Calculated properties

crystal; theory; remark; valence offset (film less substrate) [eV]; conduction offset (film less substrate) [eV]
AlAs (100) on top of ZnSnP2 (100), coincidence cell 2; r2SCAN+rVV10; not checked against measurements; -0.23; 0.15